DFT results

Ca2MgAu4Al3 (P-4m2) by DFT (r2SCAN) => field gradient Vzz (Ca) 0.82 ×10²¹ V/m², field gradient's asymmetry (Ca) 0.12, quadrupole coupling size (Ca) 0.808 MHz, highest NQR line (Ca) 0.173 MHz, field gradient Vzz (Mg) 0.69 ×10²¹ V/m², field gradient's asymmetry (Mg) 0.00
orthorhombic SnO2 (stannic oxide) (Pbcn, No. 60) by r2SCAN shifted to the HSE06 gap => refractive index at long wavelengths 1.94, electronic permittivity 3.78, refractive index at 589 nm 1.99, birefringence at long wavelengths 0.049, birefringence at 589 nm 0.045, Abbe number 29 [experimental value: SnO2 (P42/mnm): refractive index 2.1; SnO2 (cassiterite, P42/mnm): size of the birefringence 0.1 (single crystal, natural gem); SnO2 (rutile, P42/mnm): electronic permittivity 3.92 (low temperature)]
orthorhombic Sr2AuAs (Amm2, No. 38) by r2SCAN+rVV10 => electrons per atom (filled shells, Au 5d) 9.8, band centre from the Fermi level (filled shells, Au 5d) -4.20 eV, electrons per atom (filled shells, As 4s) 1.8, band centre from the Fermi level (filled shells, As 4s) -9.77 eV, electrons per atom (filled shells, As 4p) 4.8, band centre from the Fermi level (filled shells, As 4p) -1.39 eV
monoclinic RhI2Br (C2/m, No. 12) by r2SCAN+rVV10 => volume 30.6 Å³ per atom
monoclinic PbGe4Se5 (C2/m, No. 12) by DFT (r2SCAN) => electrons per atom (filled shells, Se 4p) 4.4, band centre from the valence band top (filled shells, Se 4p) -3.46 eV
tetragonal FeCo14Ge (P4/mmm, No. 123) by DFT (r2SCAN) => plasma frequency 4.62 eV, rms Fermi velocity 3.67 ×10⁵ m/s, resistivity times mean free path 11.8 ×10⁻¹⁶ Ω m², lowest plasma frequency 4.56 eV, highest plasma frequency 4.73 eV, resistivity times mean free path along best axis 11.0 ×10⁻¹⁶ Ω m²
trigonal Ba3PdTe2O9 (P-3m1, No. 164) by DFT (r2SCAN) => electrons per atom (filled shells, Ba 5p) 5.9, band centre from the Fermi level (filled shells, Ba 5p) -12.80 eV, electrons per atom (filled shells, Pd 4d) 8.5, band centre from the Fermi level (filled shells, Pd 4d) -2.83 eV, electrons per atom (filled shells, Te 5s) 1.1, band centre from the Fermi level (filled shells, Te 5s) -9.82 eV
baryte (barium sulfate) by DFT (r2SCAN) => electron density of states mass 0.50 m_e, effective density of conduction states at 300 K 8.8e+18 per cm³, distance to the next conduction band 0.27 eV, hole mass 9.4 m_e, hole density of states mass 12 m_e, effective density of valence states at 300 K 1.1e+21 per cm³